DFT results

Within HSE06, the point defect Ti_Al in luzonite AlAs4Ga3 (P-43m) (alloy with ordered site occupancies) (remark: this method missed its lab check) is found to have a most positive thermodynamically stable charge state of 1 e and a minimum stable charge state of -1 e.
Within r²SCAN, dissolved Fe in Ta2N (P-31m) (rich limits set by the pure elements or spontaneous vacancies, ignoring other compounds) (remark: this method missed its lab check) is found to have a Q (V_Ta mechanism, equilibrium, Ta-rich, from the most stable site) of 5.52 eV and an activation energy for Ta-vacancy-mediated diffusion at equilibrium under N-rich conditions, referenced to the most stable site of 3.97 eV.
Al_Si–P_Si in zircon (ZrSiO4) (charge 0, atom: O with 1 P at 1.54 Å and 2 Zr at 2.22 to 2.37 Å, 1.5 Å from the defect) was studied in r²SCAN, where its ground-state partial charge on oxygen from Bader analysis equals -1.49 e and its defect-induced change in the Bader charge on oxygen equals -0.01 e.
Within harmonic transition-state theory on rev-vdW-DF2, the reaction Rh(C2H4)2(acac)* → Rh(C2H4)(acac)* + C2H4* on Rh(111) precovered with 5.7 NH per nm² (1.57 nm² cell, acac: acetylacetonate) (remark: this method missed its lab check on clean surfaces' barriers; the barrier may be far too high, as the path may not begin at the reactant's lowest pose; DFT didn't follow the whole path; may be too fast, as any rise to the separated fragments isn't counted) is found to have a log₁₀ of the forward rate constant kf (s⁻¹) at 200 °C of 0.0, a log₁₀ of the forward rate constant kf (s⁻¹) at 300 °C of 2.2 and a log₁₀ of the forward rate constant kf (s⁻¹) at 400 °C of 3.7.
Within r2SCAN+rVV10, the etch step CH2F2(g) → CH2 (on 1 Si) + 2 F (each on 1 Si) (CH2F2 breaking its C-F bond) on bare 4H-SiC(11-20) (1.07 nm² cell) (remark: not checked against measurements) is found to have an initial-state adsorption energy E_ads (negative values indicate binding) of -0.62 eV.
Within r2SCAN+rVV10, a cluster of 5 Zn atoms on α-cristobalite SiO2(101) terminated by 2.4 OSi(CH3)3 and 2.4 OH groups per square nanometer (minimum-energy surface-parallel geometry) (remark: the flat form may be barely stable, or a saddle; the flat form isn't level) is found to have a shortest intracluster Zn–Zn distance of 2.66 angstrom, a d_min(H_surf) of 2.80 angstrom, a Bader net charge on the supported cluster (positive = electron-deficient) of 0.11 e, a net spin magnetization of the cluster by Hirshfeld partitioning of 0.0 Bohr magnetons and an energy to detach the cluster from the support with its shape held frozen (positive if bound) of 0.55 eV.
Within ωB97M-V/SMD//B3LYP-D4, the Si-O bond-breaking step in the wet etch of Si(CH3)2(OH)-OSiH3 (low-k organosilicate glass cluster model) by aqueous HF with H3PO4 (associative reaction path, 1 M etchant as a preformed complex, 3 added explicit waters) (remark: this method missed its lab check) is found to have a maximum Gibbs energy rise from the reactants or any minimum to a later transition state at 25 °C of 74.2 kJ/mol and a per-bond log10 TST rate (rate in s⁻¹) for 1 M preassociated etchant at T = 25 °C of -0.2.
Within PBEsol on rescaled r2SCAN geometries, an unsupported (110) film with a thickness of 0.21 nm, made of platinum dialuminide (Fm-3m) (1-atomic-layer slab, [001] transport direction, 300 K) (remark: not checked against measurements) is found to have a ballistic conductance per unit width of 2.67 G₀/nm, a Sharvin conductance per unit cross section GSh/A of 0.991 ×10¹⁵ S/m², a ballistic conductance per area normalized to the bulk value of 1.08 and a conductivity ratio σ/σ_bulk assuming equal, constant relaxation times of 0.843.
An O atom (of a hydroxyl; neighbours Ga at 1.89 Å (which has 4 O), Zn at 2.03 Å (4 O), Zn at 2.35 Å (3 O); H at 1.002 Å; 1.0 Å from the defect) at interstitial H (charge -1; as a hydroxyl; nearest metals Ga at 2.5 Å, Zn at 2.5 Å, Zn at 2.5 Å, Zn at 2.6 Å and Ga at 2.7 Å) in amorphous gallium zinc oxide with an atomic Ga:Zn ratio of 2:1 was studied in LAK on r2SCAN geometries (remark: such values missed their lab check; a learned potential made the glass; metals trap two of the electrons; includes a lasting rearrangement of the glass; the sign means little, as η is near 1), where its nuclear quadrupole coupling constant C_Q of ¹⁷O equals -4.69 MHz and its EFG asymmetry parameter η equals 0.82.
amorphous-phase Ti36Al54N10 (melt-and-quench method) was studied in LDA on PBEsol geometries (remark: a learned potential made the glass), where its total DOS per atom at the Fermi energy equals 0.64 states/(eV atom).
Within LAK on r2SCAN geometries, a Ga atom (bonded to 4 O; to 5 O without the defect; 3.01 Å from the defect) at interstitial H (charge -1; as H on metal; nearest metals Ga at 1.9 Å, In at 1.9 Å, Ga at 3.0 Å, Ga at 3.2 Å and Ga at 3.3 Å) in amorphous In-Ga-Zn oxide (In:Ga:Zn = 2:3:1) (remark: such values missed their lab check; a learned potential made the glass; usually not the lowest form at this charge) is found to have a nuclear quadrupole coupling constant C_Q of ⁷¹Ga of -7.6 MHz.
Zr atom occupying the B lattice site of a freestanding h-BN single layer was studied in HSE06 (remark: the electrons may not be bound; such values missed their lab check), where its (0/-1) CTL above the VBM equals 5.37 eV and its vacuum-referenced (0/-1) charge transition level equals -1.20 eV.
Within r2SCAN+rVV10//rev-vdW-DF2, the reaction AlH3(N(CH3)3)* → AlH3* + N(CH3)3* on Al-terminated γ-TiAl(110) precovered with 8.8 CH3 per nm² (1.37 nm² cell) (remark: the same calculation in rev-vdW-DF2 missed its lab check on clean surfaces' barriers; the surface itself rearranges; the layer rearranges into a lower form than its reference; it may split as it lands; counts from the reactant's rearranged layer; the search may have missed a lower arrangement of the layer; may include a further rebuilding of the surface; the layer is metastable; only an estimate, as no saddle converged; the slab's lower magnetic state isn't used) is found to have an intrinsic activation energy of the surface step, from the adsorbed reactant of 0.80 eV.
Within LAK on r2SCAN geometries, an In atom (with a share of the trapped electrons; neighbours O at 2.15, 2.16, 2.22 and 2.22 Å; nearest metal In at 2.73 Å; 2.15 Å from the defect) at an O vacancy holding one H (charge -1; as H on metal; the missing O was bonded to 3 In and 1 Ga; nearest metals In at 2.0 Å, Ga at 2.1 Å, In at 2.2 Å, In at 2.2 Å and Zn at 3.3 Å) in amorphous In-Ga-Zn oxide (In:Ga:Zn = 3:1:2) (remark: such values missed their lab check, which had only other elements; a learned potential made the glass; it may ionize in a larger cell; metals trap two of the electrons, and in HSE06 such forms are almost never as stable as charge +1) is found to have a ¹¹⁵In C_Q of -264 MHz and an EFG asymmetry parameter η of 0.54.
Within r2SCAN molecular dynamics, the O recoil in IGZO (layered, Ga/Zn-ordered structure, axes b < a < c, bonded to 3 In and 1 Zn, 182-atom cell at 0 K, kicked along [-0.12 -1 0.98], 48° from pointing at a bonded neighbour, on a line that passes 0.6 Å from the Ga atom 4.5 Å ahead, one trajectory after a recoil of 15.7 eV) (remark: may be off, as a trajectory didn't conserve energy well) is found to have a PKA displacement at t = 28.19 fs of 2.57 angstrom, a PKA displacement at t = 41.06 fs of 3.17 angstrom, a PKA displacement at t = 62.84 fs of 3.67 angstrom, a PKA displacement at t = 93.63 fs of 3.66 angstrom, a PKA displacement at t = 138.73 fs of 3.46 angstrom and a PKA displacement at t = 209.39 fs of 3.70 angstrom.
Within rev-vdW-DF2, the reaction Sc(Me-amd)Cp2(g) + SiH4(g) → ScSi(s) + 5/2 CpH(g) + 3/2 HCN(g) + 13/4 H2(g) + 1/4 N2(g) (Me-amd: N,N'-dimethylacetamidinate) (remark: this method missed its lab check, putting depositions too far uphill) is found to have a ΔE_elec of reaction of 5.86 eV, a ΔG_rxn (200 °C, each gas at 1 bar) of 1.70 eV, a ΔG_rxn (300 °C, each gas at 1 bar) of 0.96 eV and a ΔG_rxn (400 °C, each gas at 1 bar) of 0.22 eV.
Within DD-PBE0 on HSE06 geometries, K on Al's site in wurtzite AlN (P63mc) (charge -1, spin 1/2, about Cs symmetry, nucleus: Al with 4 N at 1.88 to 1.91 Å, 3.19 Å from the atom with the most spin) (remark: the isotropic part lacks core polarization) is found to have an isotropic hyperfine parameter a for ²⁷Al of 1.33 MHz and a ²⁷Al anisotropic hyperfine constant b (A∥ = a + 2b) of 0.72 MHz.
an O-terminated RuO2(100) / Hf0.5Zr0.5O2 (001) (monoclinic, space group P21/c) / O-terminated RuO2(100) capacitor with shorted electrodes (8 cation planes thick, ordered alloy, clamped to the polar phase's lattice, twofold axis a along the polar phase's long axis, rutile RuO2 strained to fit the film, abrupt single-domain model) was studied in r2SCAN+rVV10 (remark: not checked against measurements), where its OOP electric field magnitude in the film equals 0.0 MV/cm.
Within B3LYP-D4/C-PCM, the first transition state in the aqueous cleavage of the Si-H bond of Si(OH)-H on an edge of a ten-atom cage cut from silicon and capped with H, as on a (100) face (a cluster model of silicon) by F⁻ with NH4⁺ (3 further explicit waters, etchant at 1 mol/L, its parts already together, associative path; at this point: Si-F forms) (remark: the vibrations don't confirm a saddle) is found to have a d(Si–H) for the bond to the leaving group of 1.475 angstrom, a forming Si–F bond distance of 2.420 angstrom and an angle θ between the incipient bond and the bond to the leaving group (LG) of 73 deg.
Within optB88-vdW//rev-vdW-DF2, N2H4* dissociation to 2 NH2* on the Ru(0001) surface covered with 2.9 PF3 per nm² (surface cell area 1.02 nm²) (remark: the same calculation in rev-vdW-DF2 missed its lab check on clean surfaces' barriers; any barrier to entering the layer is left out) is found to have a transition-state energy referenced to the vapor-phase reactant of -1.62 eV.
Bi on Si's site next to interstitial Si in diamond cubic Si (Fd-3m) (net spin 1 μB at charge 0 and 0 μB at charge -1) was studied in HSE06 (remark: it has rearranged away from the named sites; such energies were too low in their lab check), where its vertical emission energy for radiative electron capture at charge state 0 equals 0.18 eV, its E_opt (vertical), electron photoionization to the conduction band from charge -1 equals 0.25 eV, its vertical emission energy for recombination of a valence band hole with the defect in charge state -1 equals 0.89 eV and its vertical photoionization energy for hole emission from charge state 0 equals 0.96 eV.
Within LDA, antipolar o-Hf0.5Zr0.5O2 (Pbca) doped with 6.25 cat.% La and with Cl on 3.12% of the anion sites (fully relaxed Hf15Zr15La2O62Cl2 supercell, one special quasi-random structure) (remark: not checked against measurements) is found to have a shortest edge length of the pseudo-cubic unit cell of 5.030 angstrom, a middle pseudocubic lattice parameter of 5.079 angstrom and a longest pseudocubic lattice parameter of 5.256 angstrom.
Within r²SCAN, an O atom (neighbours In at 2.06 Å (which has 5 O), In at 2.11 Å (5 O), In at 2.15 Å (5 O)) in amorphous In-Ga-Zn-O (In:Ga:Zn = 10:1:1) (defect-free, melt-quenched sample 5) (remark: not checked against measurements; a learned potential made the glass) is found to have an initial-state O 1s core-level shift (CLS) from the mean O binding energy in the defect-free film of -0.57 eV.
The reaction O-TaCl4* + H2O → O-TaCl3(OH)* + HCl (co-reactant's ligand exchange; following O-H* + TaCl5 → O-TaCl4* + HCl; the grafted Ta is bonded to one O and two OH of the surface) on hydroxylated Al2O3(0001) of the α phase, with 15.3 bridging OH groups per nm² (1.37 nm² supercell) was studied in transition-state theory on rev-vdW-DF2//r2SCAN+rVV10 (remark: r2SCAN+rVV10 missed its lab check on barriers; a higher saddle may lie on the way; a lower path may exist), where its log10 of the rate constant (s⁻¹) for reaction from the adsorbed state at 300 °C equals 4.0 and its log10 of the rate constant (s⁻¹) for reaction from the adsorbed state at 400 °C equals 5.1.